alpha-aluminium oxide [R3̄c, no. 167], Ga substituting for Al adjacent to a vacancy on the Al sublattice, charge -2, spin 1/2, about C1 symmetry, nucleus: Al with 6 O at 1.90 to 1.94 Å, part of the defect, 3.79 Å from the atom with the most spin by DD-PBE0 on HSE06 geometries (remark: the isotropic part lacks core polarization) => isotropic ²⁷Al hyperfine coupling a -0.28 MHz, axial ²⁷Al hyperfine coupling b (A∥ = a + 2b) 0.35 MHz